DFT results

Task: estimate the HSE06 result for tetragonal CdSiSe3 (space group No. 122).
Answer: calculated Eg (direct) 2.89 eV

Q: What does r2SCAN give for Ta2CoNiH3 (space group Cm)?
A: The largest local moment is 1.20 Bohr magnetons, the Js is 0.00 T, the magnitude of the spin polarization at the Fermi level is 0.0 % and the min(E_non-FM) − EFM is -9.7 meV per magnetic atom.

Q: What does r2SCAN give for Sr2Mg2Hg (space group Immm)?
A: The spectral width of the hyperbolic region is 0.00 eV, the C* (CIE L*C*h) is 6, the CIELAB L* is 83, the a* value is 6, the b* color value (+ yellow, − blue) is -1 and the minimum plasma energy over polarizations is 3.12 eV.

Task: estimate the optB86b-vdW result for rhombohedral CaSb2S4 (space group No. 166).
Answer: magnetization M 0.00 μ_B/atom